DFT results

Calculations on SnNb2GaSb2 (P-4m2, No. 115) with HSE06 yield a density of states within about 0.2 eV of the Fermi level of 0.317 states/eV per atom, a shear modulus (Hill average) of 88.61 GPa, a Young's modulus (Hill average) of 216.5 GPa, an elastic constant C11 of 214.0 GPa, an elastic constant C12 of 102.8 GPa and an elastic constant C13 of 63.28 GPa.